We ran r²SCAN on the (110) surface of CuAl4 (space group I4/mmm) (6.0 Å film) and found that its surface energy is 1.2 J/m2.
We ran r2SCAN+D4 on Ba on the Cs site (Ba_Cs) in monoclinic ZnCs2Po2 (space group #15) (1 in every 12 substituted) (remark: doubtful: the moment doesn't fit the electron count, so bands are partly filled on this k-mesh) and found that its net spin moment of the cell is 0.778 μB and its largest spin moment on one atom is 0.192 μB.
When a neutral Mo antisite on the Si site (Mo_Si) in orthorhombic MoTiSi (space group #62) (24-site supercell, all Δμ = 0 relative to the elemental phases) is calculated with SevenNet-0 (machine-learned potential), the formation energy is 2.7 eV.
When hexagonal Zn3CuAgLa (space group #187) is calculated with optB88-vdW, the density of states within about 0.4 eV of the Fermi level is 0.471 states/eV per atom.
When Nb on the Mo site (Nb_Mo) (site 1 of 2) in trigonal Mo2TiWS8 (space group #156) (1 in every 6 substituted) is calculated with HSE06+D3(BJ), the density of states within about 0.4 eV of the Fermi level is 0.126 states/eV per atom.
We ran MACE-MPA-0 (machine-learned potential) on monoclinic Ag6Au3Cu (space group #5) and found that its volume is 17 Å³/atom.
We ran LDA on a neutral missing Al atom (v_Al) in cubic AlZnY2 (space group #225) (32-site supercell, all Δμ = 0 relative to the elemental phases) (remark: doubtful: it includes the strain energy of another functional's geometry) and found that its formation energy is 2.0 eV.
When a neutral Ga vacancy (next to 8 Ga and 4 Sc) in ScHfGa6 (space group P4/mmm) (32-atom cell) is calculated with HSE06, the density of states within about 0.4 eV of the Fermi level is 0.283 states/eV per atom.
We ran HSEsol on the (10-10) trigonal Cd2MgSe3 surface (space group #164) (6.8 Å slab) and found that its computed smallest direct gap is 1.583 eV.
We ran r²SCAN on the (100) tetragonal CuTlF3 surface (space group #140) (5.9 Å slab) and found that its computed band gap is 0.0 eV.
When I on the Br site (I_Br) in tetragonal Sr3AsClBr2 (space group #123) (1 in every 8 substituted) is calculated with MS0, the computed widest gap near the Fermi level is 1.968 eV and the computed gap between filled and empty levels is 1.968 eV.
We ran PBEsol on an atomically thin sheet of ordered MoS1.5Te0.5 (remark: doubtful) and found that its electron affinity is 4.6 eV.
When triclinic Al3NPAs (space group #1) is calculated with HSE06, the computed gap between filled and empty levels is 0.140 eV.
We ran r2SCAN+rVV10 on the (010) surface of TiIrGe (space group Pnma) (7.9 Å film) and found that its electron affinity is 4.5 eV.
We ran PBEsol on the (110) tetragonal Cd2OS surface (space group #122) (7.7 Å slab) and found that its ionization energy is 5.9 eV.
We ran r²SCAN on orthorhombic Al2GaB2P4N (space group #44) and found that its energy of mixing from GaAl2B2N5 and GaAl2B2P5 in the Imm2 structure is 159.0 meV/atom.
When the (11-20) surface of AgSnBi (space group R-3m) (9.0 Å film) is calculated with PBEsol, the surface energy is 0.5 J/m2.
We ran GFN1-xTB (tight binding) on tetragonal Si2C (space group #141) and found that its density of states within about 0.4 eV of the Fermi level is 0.184 states/eV per atom.
When S on the O site (S_O) (site 3 of 3) in monoclinic Ir3Sr2O8 (space group #12) (1 in every 16 substituted) is calculated with vdW-DF-cx (remark: doubtful: it includes the strain energy of another functional's geometry), the substitution energy is 2.1 eV.
When the (010) monoclinic MgSiPAs surface (space group #9) (12.4 Å slab) is calculated with HISS (remark: doubtful: it includes the strain energy of another functional's geometry), the surface energy is 0.9 J/m2.
When a neutral missing O atom (v_O) (site 3 of 4) in tetragonal Ta2ZrBa3O9 (space group #123) (30 atoms per supercell) is calculated with HSE06, the density of states within about 0.4 eV of the Fermi level is 0.253 states/eV per atom.
We ran MACE-MPA-0 (machine-learned potential) on Se substituting for As (next to 3 Al and 1 Ga) in GaAl5As3Sb3 (space group P3m1) (1 in 12) and found that its substitution energy is -0.1 eV.
When the (11-20) rhombohedral Ni3PtCo surface (space group #160) (7.7 Å slab) is calculated with PBEsol, the surface energy is 2.4 J/m2.
We ran LDA on a neutral S interstitial in Cd6HgS4Se3 (space group R3m) (42-atom cell, from the pure elements) (remark: doubtful: it includes the strain energy of another functional's geometry) and found that its formation energy is 0.8 eV.